First-principles data

- amorphous InGaZnO4 with a low mass density of 5.53 g cm⁻³, In atom (bonded to 6 O; to 4 O without the defect; 2.63 Å from the defect) at interstitial H (charge -1; as a hydroxyl; nearest metals Ga at 2.4 Å, In at 2.6 Å, In at 2.8 Å, Ga at 2.8 Å and In at 2.8 Å): HSE06 on r²SCAN geometries (remark: such values missed their lab check, which had only other elements; a learned potential made the glass; the structure isn't a minimum in HSE06; metals trap two of the electrons, and in HSE06 such forms are almost never as stable as charge +1; includes a lasting rearrangement of the glass) C_Q(¹¹⁵In) 182 MHz